DFT results

| formula | system | functional | remark | result |
|---|---|---|---|---|
| HCOOH(ads) → COOH(ads) + H(ads) on Ru(10-15) with 1.2 nm⁻² of preadsorbed 2,3-dimethylbutadiene | 1.69 nm² cell, dmbd: 2,3-dimethylbutadiene | optB88-vdW//rev-vdW-DF2 | the same calculation in rev-vdW-DF2 missed its lab check on clean surfaces' barriers; the clean surface was searched harder than the layer; the clean surface's cell may differ in width; the clean surface's value is doubtful | difference in gas-referenced transition-state energy between the covered and clean surfaces (covered − clean) 0.22 eV |
| gas-phase metathesis [CoCl₂(tmeda)] + SiH₂Cl₂ → [CoHCl(tmeda)] + SiHCl₃ | tmeda: tetramethylethylenediamine | ωB97M-V//ωB97X-D3(BJ) | not checked against measurements | enthalpy of reaction at 298 K 86.0 kJ/mol; Gibbs free energy of reaction at 100 °C and 1 bar 83.4 kJ/mol; Gibbs free energy of reaction at 200 °C and 1 bar 82.2 kJ/mol; Gibbs free energy of reaction at 300 °C and 1 bar 80.8 kJ/mol; Gibbs free energy of reaction at 400 °C and 1 bar 79.3 kJ/mol |